{"formula": "YMnFeGe2", "sg": "I-4m2, no. 119", "xc": "r2SCAN", "net spin moment [μ_B/atom]": 1.19}
{"formula": "NiPt2Co", "sg": "P4/mmm, no. 123", "xc": "PBEsol+SOC", "net spin moment [μ_B/atom]": 0.84}